Calculated properties

Task: estimate the ωB97M(2) with measured sublimation enthalpies and rev-vdW-DF2's formation energy of the solid result for the reaction 6 Al(CH3CH(CH2)CH3)3(g) + Ru(C6H6)(chd)(g) → RuAl6(s) + chd(g) + C6H6(g) + 17/2 CH3CH(CH3)CH3(g) + 19/2 CH3C(CH2)CH3(g) + 1/2 H2(g) (chd: 1,3-cyclohexadiene) (remark: the same calculation in ωB97M-V missed its lab check).
Answer: reaction enthalpy at 298 K -1.09 eV

Q: What does ωB97M(2) with measured sublimation enthalpies give for the reaction Mo(N(CH3)2)4(g) + 4 H2(g) → Mo(s) + 2 N2(g) + 8 CH4(g) (remark: the same calculation in ωB97M-V missed its lab check)?
A: The reaction enthalpy at 298 K is -7.45 eV.

Q: What does ωB97M(2) with measured sublimation enthalpies give for the reaction Ir(acac)(CO)2(g) → Ir(s) + CH3C(O)CHCCH2(g) + 1/2 CO2(g) + 3/2 CO(g) + 1/2 H2O(g) (acac: acetylacetonate) (remark: the same calculation in ωB97M-V missed its lab check)?
A: The reaction enthalpy at 298 K is 2.80 eV.

Q: What does CCSD(T) with measured sublimation enthalpies give for the reaction Ru(EtCp)2(g) + 14 HCOOH(g) → Ru(s) + 28 CO(g) + 23 H2(g)?
A: The reaction enthalpy at 298 K is 21.12 eV.

Task: estimate the ωB97M(2) with measured sublimation enthalpies and rev-vdW-DF2's formation energy of the solid result for the reaction NiCp2(g) + SiH3N(CH3)2(g) → NiSi(s) + 2 CpH(g) + CH3NCH2(g) + H2(g) (remark: the same calculation in ωB97M-V missed its lab check).
Answer: reaction enthalpy at 298 K 0.39 eV

Q: What does CCSD(T) with measured sublimation enthalpies and rev-vdW-DF2's formation energy of the solid give for the reaction MoF5(g) + 13/12 Si3H8(g) → MoSi2(s) + 5/4 SiF4(g) + 13/3 H2(g)?
A: The reaction enthalpy at 298 K is -10.23 eV.

Task: estimate the ωB97M-V with measured sublimation enthalpies and rev-vdW-DF2's formation energy of the solid result for the reaction Ru(acac)2(CO)2(g) + 1/2 Si2H6(g) → RuSi(s) + 2 CH3CHO(g) + 2 C2H4(g) + 4 CO(g) + 1/2 H2(g) (acac: acetylacetonate) (remark: this method missed its lab check).
Answer: reaction enthalpy at 298 K 2.70 eV

Q: What does ωB97M-V with measured sublimation enthalpies and rev-vdW-DF2's formation energy of the solid give for the reaction Ta(N(CH3)2)5(g) + 3/2 [AlI3]2(g) + 2 H2(g) → Al3Ta(s) + 5 CH3NCH2(g) + 9 HI(g) (remark: this method missed its lab check)?
A: The reaction enthalpy at 298 K is 14.86 eV.

Task: estimate the ωB97M(2) with measured sublimation enthalpies and rev-vdW-DF2's formation energy of the solid result for the reaction [RuF5]2(g) + 11/2 SiH3N(CH3)2(g) → Ru2Si3(s) + 5/2 SiF4(g) + 11/2 CH3NCH2(g) + 11 H2(g) (remark: the same calculation in ωB97M-V missed its lab check).
Answer: reaction enthalpy at 298 K -18.13 eV

Q: What does CCSD(T) with measured sublimation enthalpies give for the reaction Rh(acac)(cod)(g) + 11 HCOOH(g) → Rh(s) + 24 CO(g) + 41/2 H2(g) (acac: acetylacetonate, cod: 1,5-cyclooctadiene)?
A: The reaction enthalpy at 298 K is 17.93 eV.

Task: estimate the ωB97M-V with measured sublimation enthalpies and rev-vdW-DF2's formation energy of the solid result for the reaction 3 Ni(CH2CHCH2)2(g) + H2(g) + SiH4(g) → Ni3Si(s) + 6 CH3CHCH2(g) (remark: this method missed its lab check).
Answer: reaction enthalpy at 298 K -8.88 eV

Task: estimate the ωB97M-V with measured sublimation enthalpies and rev-vdW-DF2's formation energy of the solid result for the reaction Al(CH3)3(g) + RuO4(g) → RuAl(s) + 3/2 C2H6(g) + 2 O2(g) (remark: this method missed its lab check).
Answer: reaction enthalpy at 298 K -1.70 eV

Task: estimate the ωB97M(2) with measured sublimation enthalpies and rev-vdW-DF2's formation energy of the solid result for the reaction Cu(P(CH3)3)(acac)(g) + 3/2 [AlI3]2(g) + 7/2 H2(g) → CuAl2(s) + Al(acac)I2(g) + P(CH3)3(g) + 7 HI(g) (acac: acetylacetonate) (remark: the same calculation in ωB97M-V missed its lab check).
Answer: reaction enthalpy at 298 K 5.62 eV

Q: What does ωB97M(2) with measured sublimation enthalpies and rev-vdW-DF2's formation energy of the solid give for the reaction ScCp2Cl(g) + 2 [AlCl3]2(g) + 7 H2(g) → Al3Sc(s) + AlCl(g) + 2 CpH(g) + 12 HCl(g) (remark: the same calculation in ωB97M-V missed its lab check)?
A: The reaction enthalpy at 298 K is 18.05 eV.

Task: estimate the ωB97M-V with measured sublimation enthalpies and rev-vdW-DF2's formation energy of the solid result for the reaction 13 Al(C2H5)3(g) + 3 TiF4(g) → Ti3Al(s) + 12 Al(C2H5)2F(g) + 15/2 C2H4(g) + 15/2 C2H6(g) (remark: this method missed its lab check).
Answer: reaction enthalpy at 298 K -2.47 eV

Q: What does ωB97M(2) with measured sublimation enthalpies and rev-vdW-DF2's formation energy of the solid give for the reaction TaCp(CO)4(g) + 2 SiHCl3(g) + 9/2 H2(g) → TaSi2(s) + 5/2 C2H4(g) + 4 CO(g) + 6 HCl(g) (remark: the same calculation in ωB97M-V missed its lab check)?
A: The reaction enthalpy at 298 K is 5.95 eV.